- tetragonal Co1 Pd2 Ti3 (P4/mmm, no. 123), point defect Ti$_\text{Pd}^{0}$, periodic cell with 24 atoms: PBEsol average outward breathing displacement of the defect's nearest neighbours 0.019 Å, maximum host-atom displacement Δr$_{max}$ 0.198 Å
- tetragonal Ga1 La2 Zn7 (P-4m2, no. 115), point defect V$_\text{La}^{0}$, periodic cell with 30 atoms: r²SCAN average outward breathing displacement of the defect's nearest neighbours -0.028 Å, maximum host-atom displacement Δr$_{max}$ 0.283 Å
- Ti2Mo2N3 (I4/mmm), neutral N vacancy (next to 4 Mo and 2 Ti), 35-atom cell: r²SCAN average outward breathing displacement of the defect's nearest neighbours -0.056 Å, maximum host-atom displacement Δr$_{max}$ 0.093 Å
- Zr2S3 (C2/m), neutral S vacancy (site 2 of 2), 30-atom cell: r²SCAN average outward breathing displacement of the defect's nearest neighbours 0.111 Å, maximum host-atom displacement Δr$_{max}$ 0.186 Å
- MgMo2Si2 (P4/mbm), neutral Mo vacancy, 30-atom cell: r²SCAN average outward breathing displacement of the defect's nearest neighbours -0.092 Å, maximum host-atom displacement Δr$_{max}$ 0.129 Å
- tetragonal Ge1 Sb4 Zn3 (I-42m, no. 121), point defect V$_\text{Zn}^{0}$ (site 2 of 2), periodic cell with 32 atoms: r²SCAN average outward breathing displacement of the defect's nearest neighbours -0.540 Å, maximum host-atom displacement Δr$_{max}$ 0.581 Å
- rhombohedral B4 Ga1 P5 (R3m, no. 160), point defect V$_\text{B}^{0}$ (site 3 of 4), periodic cell with 40 atoms: r²SCAN average outward breathing displacement of the defect's nearest neighbours 0.051 Å, maximum host-atom displacement Δr$_{max}$ 0.073 Å
- Ga3AlP3As (Pmm2), neutral As vacancy, 32-atom cell: r²SCAN average outward breathing displacement of the defect's nearest neighbours -0.177 Å, maximum host-atom displacement Δr$_{max}$ 0.468 Å